Calculated properties

## NbSe2, two-dimensional structure, under an in-plane biaxial strain of +2.4%
SevenNet-0 (machine-learned potential) results
energy relative to the unstrained structure: 12.43 meV per atom
mean in-plane 2D stress (positive = tensile): 2.320 N/m

## Pt2Mo-type VNi2, under uniaxial strain of +1.5% in the [100] direction
MEAM (force field) results
energy relative to the unstrained structure: 1.581 meV per atom
uniaxial stress (tension positive): 2.757 GPa

## YCr6Ge6 [P6/mmm, hexagonal], under uniaxial strain of +1% in the [0001] direction
PET-OMAD-S (machine-learned potential) results
energy relative to the unstrained structure: 1.348 meV per atom
uniaxial stress (tension positive): 3.154 GPa

## CuGaSSe [Cc, monoclinic], +2.4% (100) biaxial strain, out-of-plane dimension fixed
PET-MAD-S 1.6 (machine-learned potential) results
energy relative to the unstrained structure: 11.56 meV per atom
mean biaxial stress (tension positive): 3.653 GPa

## NaHSeO4 [P21/c], +2.4% uniaxial strain along [001]
DFT-r2SCAN results
energy relative to the unstrained structure: 0.567 meV per atom
uniaxial stress (tension positive): 0.775 GPa

## ordered Al0.5Ga1.5O3 [Cm, monoclinic], -0.75% isotropic strain within the (001) plane
PET-MAD-S 1.6+D3(BJ) (machine-learned potential) results
energy relative to the unstrained structure: 1.299 meV per atom
mean biaxial stress (tension positive): -2.777 GPa

## AgLiClBr [P3m1, trigonal], +3% isotropic strain within the (10-10) plane
DFT-PBE results
energy relative to the unstrained structure: 3.822 meV per atom
mean biaxial stress (tension positive): 0.866 GPa

## Ti4ZnPbC2 [P-6m2, hexagonal], under uniaxial strain of -1% in the [11-20] direction
MACE-MPA-0 (machine-learned potential) results
energy relative to the unstrained structure: 0.944 meV per atom
uniaxial stress (tension positive): -2.059 GPa

## α-CuInSe2, +1.5% isotropic strain within the (001) plane
DFT-PBEsol results
energy relative to the unstrained structure: 1.929 meV per atom
mean biaxial stress (tension positive): 0.895 GPa

## PtNi3 [C2/m, monoclinic], ε = +2% along [010], all other strain components zero
SevenNet-0 (machine-learned potential) results
energy relative to the unstrained structure: 5.779 meV per atom
uniaxial stress (tension positive): 7.349 GPa

## ordered CuGa0.5Al0.5O2 [P-3m1, trigonal], +1% isotropic strain within the (0001) plane
MACE-MPA-0 (machine-learned potential) results
energy relative to the unstrained structure: 1.844 meV per atom
mean biaxial stress (tension positive): 2.681 GPa

## GeSi2N4 [Imma, orthorhombic], +1.6% isotropic strain within the (001) plane
GFN1-xTB (tight binding) results
energy relative to the unstrained structure: 6.204 meV per atom
mean biaxial stress (tension positive): 6.400 GPa